Calculated properties

Crystal  Space group  System  Functional  Remark  Result
hydroxylated (001) face of monoclinic-phase HfO$_2$ bearing 7.6 bridging OH groups per square nanometer  -  O atom (in CHO2; bonded to C; accepting 2 H bonds from O) of reacted HCOOH (split into CHO2 (on Hf) and H (on O)), surface coverage 0.95 nm⁻²  PBEsol ΔSCF on r²SCAN+rVV10 geometries  not checked against measurements; other products may be lower  O 1s binding energy shift relative to O bonded to C in gas-phase HCOOH -1.92 eV
a 3-atom Ru cluster on bare GaN(10-10)  -  lowest form found, unreacted with the surface  rev-vdW-DF2  the same calculation in r2SCAN+rVV10 missed its lab check; the intact adatom is only metastable; the flat form isn't level  E$_b$/n relative to isolated adatoms (positive = attractive) 1.15 eV; detachment energy of one atom to an isolated adatom 0.97 eV
Nb$_4$N$_3$  I4/mmm  Cd$_{\mathrm{Nb}}$, most stable of the symmetry-inequivalent sites, chemical-potential limits from the pure elements or the onset of spontaneous vacancies, other compounds neglected  PBEsol on r²SCAN geometries  not checked against measurements  solution energy of Cd under Nb-rich conditions, relative to bulk Cd 3.55 eV; solution energy of Cd under N-rich conditions, relative to bulk Cd 1.52 eV
gaseous P(NEtMe)2(OH)  -  name: bis(ethylmethylamino)(hydroxy)phosphine  G0W0@ωB97X-D3(BJ)//ωB97X-D3(BJ)  -  electron binding energy of occupied level 1, numbered downward from the highest with degenerate levels taken together 8.1 eV; electron binding energy of occupied level 2, numbered downward from the highest with degenerate levels taken together 8.7 eV; electron binding energy of occupied level 3, numbered downward from the highest with degenerate levels taken together 9.5 eV; electron binding energy of occupied level 4, numbered downward from the highest with degenerate levels taken together 11.9 eV; electron binding energy of occupied level 5, numbered downward from the highest with degenerate levels taken together 12.4 eV; electron binding energy of occupied level 6, numbered downward from the highest with degenerate levels taken together 12.7 eV
non-polar orthorhombic (Pbcn) HfO2 with N on 1.56% of the anion sites and F on 1.56% of the anion sites  -  stress-free, Hf32O62NF cell  r²SCAN  not checked against measurements  relative energy with respect to the ferroelectric Pca2_1 phase 30.2 meV per formula unit
baddeleyite (zirconium(IV) oxide)  -  Ge$_{\mathrm{Zr}}$-O$_{\mathrm{i}}$ pair, charge +1, spin 1/2, about C1 symmetry, nucleus: O with 1 O at 1.32 Å and 2 Zr at 2.21 to 2.84 Å, part of the defect and with the most spin  PBEsol on HSE06 geometries  the sign means little, as η is near 1  ¹⁷O quadrupole coupling constant -14.1 MHz
amorphous In-Ga-O with In:Ga = 1:2  -  Ga atom (bonded to 4 O; 3.89 Å from the defect) at an O vacancy (charge 0; the missing O was bonded to 1 In and 2 Ga; nearest metals Ga at 1.6 Å, In at 1.7 Å, Ga at 1.9 Å, Ga at 3.0 Å and Ga at 3.4 Å)  LAK on r²SCAN geometries  such values missed their lab check; a learned potential made the glass; the sign means little, as η is near 1  ⁷¹Ga C_Q -15.5 MHz
Si on As's site with added H near the interface of Al2O3 on As-terminated In0.5Ga0.5As(001)  -  depth 3.8 Å in the In$_{0.5}$Ga$_{0.5}$As, upper As-terminated (001) face against Al$_2$O$_3$, interface 1  HISS  one site in one model; a metastable level in HSE06; the passivant doesn't stay bonded at the defect; its depth differs with its charge; the same calculation in HSE06 missed its lab check  E$_t$ − E$_v$ (-1/-2), In$_{0.5}$Ga$_{0.5}$As 0.75 eV